DFT results

At the r2SCAN level, Ni₂Os(CN)₆ in P3̄1m shows a formation energy of 0.22 eV/atom.
According to r2SCAN, KGaCr₂O₈ in C2/m has a formation energy of -1.97 eV/atom.